Ag$_{6}$BrF$_{7}$ [R3] by r2SCAN shifted to the HSE06 gap -> index of refraction at 589 nm for light polarized perpendicular to the c-axis 0.80, index of refraction along c at a wavelength of 589 nm 1.50
K$_{4}$Na$_{2}$Pd(HIO$_{6}$)$_{2}$·8H$_{2}$O [P$\bar{1}$] by r2SCAN shifted to the HSE06 gap -> index of refraction at 36° to the b-axis for a wavelength of 589 nm 1.61, principal refractive index at 589 nm (24° from a) 1.63, n (λ = 589 nm, E at 32° to c) 1.72